Calculated properties

| Crystal | Symmetry | System | Theory | Typical distance from P to the nearest P [Å] | Typical distance from P to the nearest Rh [Å] | Typical distance from Rh to the nearest Rh [Å] |
|---|---|---|---|---|---|---|
| rhodium metal | Fm-3m, #225 | randomly distributed substitutional P on Rh sites, c = 2.9/100 per lattice site | GGA-PBEsol | 4.19 | 2.48 | 2.65 |